When Ca_{Sn} in rutile O₂Sn (charge -2) is calculated with PBEsol, the d_Ca–O (2 nearest O) is 2.19 Å, the stretching force constant between calcium and each of its 2 nearest oxygen atoms is 5.5 eV/Å², the 3rd to 6th shortest Ca–O interatomic distance is 2.24 Å and the Ca–O stretching force constant for the 3rd to 6th nearest O atoms is 4.5 eV/Å².